Calculated properties

1. Ag₂V₃S₆Te (#189), +2.4% [1-100] uniaxial strain, lateral dimensions fixed: PBEsol mean density of states in a window of roughly ±0.4 eV centred on E_F 0.447 states/eV per atom, strain energy 4.662 meV atom⁻¹, tension-positive uniaxial stress 3.682 GPa